Formula  Space group  Case  Theory  Result
tetragonal RbTlAu₂S₄  P4/mnc, No. 128  -  DFT-HSE06  net magnetic moment μ 0.00 μ_B/atom
hexagonal Nb₂MnB₆  P6/mmm, No. 191  -  DFT-r2SCAN  bulk modulus 232 GPa
monoclinic K₃Rh₈As₉  Cm, No. 8  -  the learned potential PET-MAD, at its own relaxed structure and not DFT's  MLIP-optimized volume 22.35 Å3/atom; energy of formation from structural optimisation using only a machine-learning force field -0.566 eV atom⁻¹; energy above the hull after geometry optimization with a machine-learning force field alone 105 meV/atom
rhombohedral Sr₂HfGeO₆  R3̄, No. 148  -  DFT-r2SCAN  theoretical density 7.05 g/cm3; atomization energy per atom 6.17 eV atom⁻¹
hexagonal ZnBe₂N₂  P6₃mc, No. 186  -  DFT-HSE06  theoretical Eg (direct) 3.67 eV
orthorhombic beryllium difluoride  Amm2, No. 38  -  DFT-PBE  theoretical Eg 8.00 eV
rhombohedral LiScS₂  R3̄m, No. 166  -  DFT-r2SCAN  enthalpy of formation -2.02 eV atom⁻¹
tetragonal Cr₃GaN  P4̄m2, No. 115  double counting: fixed, kelvin: 600  PBEsol+DMFT at 600 K with a fixed double counting  magnetic-ion character at the poorer band edge in DMFT, set to 0 if gapless or if a wide band determines the gap 0.0 %
Sr4FeO5  Cmcm  -  r²SCAN+rVV10  highest magnetic moment on any atom 3.23 μ_B; saturation magnetization 0.00 T; energy change from FM to the most stable non-FM ordering -127.4 meV per magnetic atom
tetragonal TcNi₆Ga  P4/mmm, No. 123  -  DFT-r2SCAN  theoretical Eg 0.00 eV
monoclinic SnGeS₂  Pm, No. 6  -  optB86b-vdW  V/N 22.3 Å3/atom
tetragonal ZrB₄  P4/mbm, No. 127  -  DFT-r2SCAN  enthalpy of formation -0.41 eV atom⁻¹